Computed values

## tetragonal B4 Sc1 (P4/mbm)
r2SCAN results
bulk modulus: 183 GPa

## Sr2PaScBi4 (P2/m)
r2SCAN+rVV10 results
nearest neighbours (Sc–Bi): 3.06 Å
nearest neighbours (Pa–Bi): 3.09 Å
nearest neighbours (Sr–Bi): 3.36 Å

## SmCu2Si2 (I4/mmm)
r2SCAN results
reflectance (450 nm): 49 %
reflectance (550 nm): 47 %
reflectance (633 nm): 53 %
reflectance (650 nm): 54 %

## orthorhombic Ga5 La2 Pt4 (Fmmm)
r2SCAN results
permittivity at 633 nm (ε1): 1.6
permittivity at 633 nm (ε2): 16